DFT results

TiMo$_{5}$Ge$_{2}$ (#115) by DFT-r2SCAN -> Ti–Mo nearest-neighbor distance 2.44 Å, smallest molybdenum–molybdenum separation d$_{min}$ 2.47 Å, Mo–Ge nearest-neighbor distance 2.73 Å
ZrNbCo (#74) by DFT-r2SCAN -> Nb–Co nearest-neighbor distance 2.59 Å, Zr–Co nearest-neighbor distance 2.89 Å
Ca3Mn2V3O12 (Ia-3d) by r2SCAN+U -> V–O nearest-neighbor distance 1.75 Å, Mn–O nearest-neighbor distance 2.14 Å, Ca–O nearest-neighbor distance 2.42 Å
NiRh$_{4}$Ga$_{3}$ (#166) by DFT-r2SCAN -> Rh–Ga nearest-neighbor distance 2.53 Å, Ni–Rh nearest-neighbor distance 2.60 Å
CsMgGaBr$_{4}$ (#11) by r2SCAN+rVV10 -> Mg–Br nearest-neighbor distance 2.46 Å, Ga–Br nearest-neighbor distance 2.83 Å, Cs–Br nearest-neighbor distance 3.55 Å
Mg$_{6}$PtCu$_{2}$ (#71) by DFT-r2SCAN -> smallest copper–copper separation d$_{min}$ 2.40 Å, Mg–Cu nearest-neighbor distance 2.59 Å, Mg–Pt nearest-neighbor distance 2.75 Å
Br8KPb2U (P2/m, no. 10) by r2SCAN+U -> U–Br nearest-neighbor distance 2.92 Å, Pb–Br nearest-neighbor distance 2.95 Å, K–Br nearest-neighbor distance 3.22 Å
RaEuSi$_{4}$N$_{7}$ (#186) by DFT-r2SCAN -> Si–N nearest-neighbor distance 1.71 Å, Eu–N nearest-neighbor distance 2.37 Å, Ra–N nearest-neighbor distance 3.03 Å